DFT results

* c-elemental silicon, tungsten on a lattice site (W_Si), ground-state configuration in each charge state: HSE06 (remark: a charge isn't stable at this strain) (0/-1) transition level above the valence band maximum under -2% biaxial (001) in-plane strain, for the lowest-energy orientation 0.902 eV, (0/-1) transition level above the valence band maximum under +2% biaxial (001) in-plane strain, for the lowest-energy orientation 0.884 eV
* zinc-blende Si0.5Ge0.5 (F-43m), silicon monovacancy (V_Si), ordered alloy, ground-state structure in each charge state: HSE06 (remark: the spin is unsure; it may have changed its form; not checked against measurements) (0/-1) transition level above the valence band maximum under -2% biaxial (001) in-plane strain, for the lowest-energy orientation 0.552 eV
* BN (F-43m), vacancy of B next to interstitial H, in its lowest form at each charge: HSE06 (remark: it may have changed its form; not checked against measurements) (0/-1) transition level above the valence band maximum under -2% biaxial (001) in-plane strain, for the lowest-energy orientation 1.711 eV
* beta-carborundum, fluorine on the carbon site (F_C), ground-state configuration in each charge state: HSE06 (remark: it may have changed its form; a charge isn't stable at this strain; not checked against measurements) (+3/+2) transition level above the valence band maximum under -2% biaxial (001) in-plane strain, for the lowest-energy orientation 0.936 eV, ε(+3/+2) − E_VBM for the lowest-energy orientation under [110] uniaxial stress at -1% strain 1.017 eV